Simulation summary

Within DFT-r2SCAN, the symmetric tilt boundary on the (20-23) plane of hcp titanium, rotation axis [1-210] is found to have a shortest Ti-Ti distance of 2.51 Å.